| Compound | Case | Method | Remark | Charge state stable throughout the band gap of Si0.5Ge0.5 [e] |
|---|---|---|---|---|
| Si dangling bond back-bonded to three O atoms near the interface of SiO2 on Si0.5Ge0.5(001) strained to Si | 3.2 Å from interface 2 on the amorphous SiO2 side | HISS | one site in one model; shallow levels aren't counted | 0.00 |
| an O vacancy near the interface of HfO2/SiO2 on Si0.5Ge0.5(001) strained to Si | 0.1 Å into the amorphous SiO2 from interface 1, the upper (001) face of Si0.5Ge0.5 against SiO2, at a site bonded to 2 Si | DFT-HSE06 | one site in one model; shallow levels aren't counted | 0.00 |